Simulation summary

Mg5Se2Te3 [C2/m], (100) surface, 18.3 Å film by PBE0@PBE → VBM depth below vacuum 5.99 eV
rock salt lead sulphide(110) slab, d$_{slab}$ = 10.6 Å by DFT-PBE → VBM depth below vacuum 4.33 eV; vs measured: PbS (Fm-3m): ionisation energy = 5 eV (photoemission threshold)
AlAs (aluminum arsenide), (110)-oriented surface, d$_{slab}$ = 4.0 Å by PBE+D3(BJ) → VBM depth below vacuum 5.80 eV; vs measured: AlAs (F-43m): ionisation energy = 6 eV
GaIn$_5$Se$_3$Te$_3$ [No. 8], two-dimensional (2D) nanosheet, 2 layers thick by PBEsol+D3 (remark: doubtful) → VBM depth below vacuum 5.28 eV
Sb$_2$Te$_3$ (antimony tritelluride) [No. 166], two-dimensional (2D) nanosheet, 2 layers thick by r2SCAN+D4 → VBM depth below vacuum 4.69 eV
S$_3$Sb$_4$Te$_3$, two-dimensional (2D) nanosheet by DFT (r2SCAN) (remark: doubtful) → VBM depth below vacuum 5.17 eV
InN$_4$ScY$_2$(100) slab [No. 119], d$_{slab}$ = 7.2 Å by PBE0+D3(BJ) → VBM depth below vacuum 4.50 eV
STeW [No. 12], two-dimensional (2D) nanosheet, 1-layer-thick film by HSE06@PBE → VBM depth below vacuum 4.96 eV
In2AlP2As [P3m1], (11-20) surface, 4.1 Å film by SCAN → VBM depth below vacuum 5.71 eV
SSeZn$_2$(010) slab [No. 8], d$_{slab}$ = 9.7 Å by PBE0@PBE → VBM depth below vacuum 6.99 eV
GeSiO4 [P21/c], (001) surface, 7.1 Å film by RPBE → VBM depth below vacuum 7.03 eV
Al3P2As [P3m1], (11-20) surface, 7.8 Å film by hybrid DFT (HSE06) → VBM depth below vacuum 6.09 eV
CsNbF6 [R-3], (11-20) surface, 8.0 Å film by rSCAN → VBM depth below vacuum 10.15 eV
rock salt scandium mononitride(001) slab [No. 225], d$_{slab}$ = 11.3 Å by DFT-PBE → VBM depth below vacuum 3.55 eV
CsAuO [Cmcm], (100) surface, 5.8 Å film by DFT-PBEsol → VBM depth below vacuum 2.70 eV
F$_2$LaN$_2$V(110) slab [No. 74], d$_{slab}$ = 8.0 Å by PW91 → VBM depth below vacuum 5.28 eV
ilmenite cadmium titanium oxide(10$\bar{1}$1) slab [No. 148], d$_{slab}$ = 4.3 Å by DFT-PBEsol → VBM depth below vacuum 5.93 eV
rutile hafnium dioxide(001) slab [No. 136], d$_{slab}$ = 6.4 Å by DFT-PBEsol → VBM depth below vacuum 6.49 eV
SrZn2As2 [P-3m1], (11-20) surface, 4.3 Å film by DFT-PBE → VBM depth below vacuum 4.22 eV
Hf2ZrSe3S2Te, sheet by DFT-PBE → VBM depth below vacuum 5.17 eV
GaInSe$_2$ [No. 186], two-dimensional (2D) nanosheet, 2 layers thick by PBE+D3(BJ) (remark: doubtful) → VBM depth below vacuum 5.76 eV
B1 strontia(110) slab, d$_{slab}$ = 9.0 Å by DFT-PBEsol → VBM depth below vacuum 3.07 eV
zinc blende GeSn(110) slab, H-capped slab of thickness 4.4 Å by DFT-PBE → VBM depth below vacuum 4.95 eV
alpha-cristobalite SiO2 [P41212], (001) surface, 5.2 Å film by DFT-PBE → VBM depth below vacuum 7.65 eV; vs measured: SiO2 (amorphous): ionisation energy = 9.4 eV
4H-tin(IV) sulfide, two-dimensional (2D) nanosheet, 2 layers thick by rSCAN → VBM depth below vacuum 7.12 eV; vs measured: SnS2 (P-3m1): ionisation energy = 6.54 eV
Sb$_4$SeTe$_5$(010) slab [No. 12], d$_{slab}$ = 4.2 Å by DFT-PBEsol → VBM depth below vacuum 4.84 eV
Hg$_3$SeTe$_2$(100) slab [No. 119], d$_{slab}$ = 9.0 Å by DFT-PBE → VBM depth below vacuum 4.95 eV
As$_2$Ga$_5$Sb$_3$, (100)-oriented film, roughly 8 Å in thickness, corresponding to a {110} face of the cubic parent by r2SCAN+rVV10 → VBM depth below vacuum 4.92 eV
Ge$_3$H, two-dimensional (2D) nanosheet by MS2 → VBM depth below vacuum 4.73 eV
CdHgTe$_3$Zn, (010)-oriented film, ~9 Å thick ({100} of the parent tetragonal lattice) by RPBE → VBM depth below vacuum 5.06 eV
In6Te2SSe3, sheet by revPBE (remark: doubtful) → VBM depth below vacuum 5.64 eV
Ge2NI [Pmn21], sheet, 2 layers by rev-vdW-DF2 → VBM depth below vacuum 5.26 eV